According to RPBE, the (010) surface of beta-PtI₂ (17.0 Å film) has a theoretical lowest direct band-gap energy E_dir of 0.618 eV.
According to GGA-PBEsol, the (0001) surface of CrSi2-type TaGe₂ (6.7 Å film) has a work function of 4.4 eV.